r²SCAN on r²SCAN+rVV10 geometries run on W(110) slab with a p(2×1) array of O adatoms in threefold-coordinated hollows (½ monolayer), surface W atom (bonded to H, O and 10 W; 1.2 Å below the adsorbate-free surface's top heavy atom) beside reacted EtSH (split into C2H5S (on W) and H (on W)), surface coverage 0.88 nm⁻² (remark: other products may be lower) finished: Bader charge of W (ground state) = 0.50 e, Bader charge of W (with the core hole, counting its charge) = -0.07 e